First-principles data

r²SCAN run on Ti2O3F2 in C2/c, temperature: 300, carriers: holes, doping: 19 finished: p-type power factor anisotropy at 300 K (AMSET, best-axis peak over worst-axis value at the same doping) = 9.9, maximum p-type thermoelectric figure of merit at 300 K (assumed κL) = 0.27, hole deformation potential Ξh = 1.0 eV, AMSET input high-frequency relative permittivity = 4.9, static dielectric constant used in AMSET = 36.3, polar phonon effective energy ħω_eff = 82 meV